DFT results

We ran PBE0-D3(BJ)//ωB97X-D3(BJ) on the gas-phase dissociative electron attachment e⁻ + TeMe(OSiMe3) → TeMe⁻ + OSiMe3 (remark: not checked against measurements) and found that its thermochemical threshold energy at 0 K is 1.05 eV.